Computed values

* reaction MoH2(EtCp)2* → MoH2(cyclo[C(CH2CH2)CHCHCHCH])(EtCp)* + H* on Mo(110) precovered with 9.1 CO per nm², 1.75 nm² cell: harmonic transition-state theory on rev-vdW-DF2 (remark: this method missed its lab check on clean surfaces' barriers; the barrier may be far too high, as the path may not begin at the reactant's lowest pose; may be too fast, as any rise to the separated fragments isn't counted) log10 of the reaction probability per collision from the gas (300 °C, if the layer doesn't block it) -1.2
* reaction O₂* → 2 O* on Ru(10-15) precovered with 1.2 dmpd per nm², 1.69 nm² cell, dmpd: 2,4-dimethylpentadienyl: harmonic transition-state theory on rev-vdW-DF2 (remark: this method missed its lab check on clean surfaces' barriers; any barrier to entering the layer is left out) log10 of the reaction probability per collision from the gas (300 °C, if the layer doesn't block it) 0.0